DFT results

PBEsol on r²SCAN+rVV10 geometries predicts that a capacitor at V = 0 (film: wurtzite Al₀.₈₆Sc₀.₁₄N (0001), both electrodes: VN (111) with N termination) (ferroelectric: 8 cation layers, single domain, ordering: zigzag minority-cation chains, electrodes: rock-salt VN strained to the ferroelectric, interfaces: abrupt) (remark: the same calculation in r2SCAN+rVV10 missed its lab check; an electrode reconstructed; includes any change in the interface's bonding) has a change in the interfacial barrier EC − EF on ferroelectric switching (P away from minus toward the electrode) of -0.14 eV.
PBEsol with a finer k-mesh on r²SCAN+rVV10 geometries gives a shorted FeCAP made of (001)-oriented Pca21 ZrO₂ and Mo(110) electrodes (8 cation planes thick, bcc Mo strained to fit the film, abrupt single-domain model, polarization counted from cubic fluorite, with 1/2 O removed for each outermost cation at its top interface, at the top electrode) (remark: the same calculation in r2SCAN+rVV10 missed its lab check; includes any change in the interface's bonding) a change in the interfacial barrier EC − EF on ferroelectric switching (P away from minus toward the electrode) of 0.26 eV.
PBEsol on r²SCAN+rVV10 geometries predicts that a shorted FeCAP made of (001)-oriented Pca21 Hf₀.₅Zr₀.₅O₂ and W(110) electrodes (monodomain ferroelectric 8 cation layers thick, bcc W strained to be commensurate with it, ordered cation sublattice, sharp interfaces, zero of polarization at cubic fluorite) (remark: the same calculation in r2SCAN+rVV10 missed its lab check; includes any change in the interface's bonding) has a change in the interfacial barrier EC − EF on ferroelectric switching (P away from minus toward the electrode) of -0.44 eV.
TASK on r²SCAN+rVV10 geometries predicts that an MFM capacitor at V = 0 (film: Pca21 Hf₀.₅Zr₀.₅O₂ (001), both electrodes: ZrB₂ (0001) with Zr termination) (8-cation-layer film, cation-ordered, ZrB₂ electrodes (AlB₂ structure) strained to the film's lattice, monodomain, sharp interfaces, polarization referenced to the cubic fluorite phase) (remark: the same calculation in r2SCAN+rVV10 missed its lab check; includes any change in the interface's bonding) has a change in the interfacial barrier EC − EF on ferroelectric switching (P away from minus toward the electrode) of 0.80 eV.